{"compound": "Cs2PtHg", "space_group": "Cmcm", "method": "DFT-r2SCAN", "magnetic moment per atom [Bohr magnetons per atom]": 0.0}
{"compound": "Fe4Pd", "space_group": "R-3m", "method": "DFT-r2SCAN", "magnetic moment per atom [Bohr magnetons per atom]": 2.4}